Computed values

At the r²SCAN level, HfZrNi₂Si₄ (space group No. 99) (at 4 GPa) shows a ΔV/V of -2.612 %.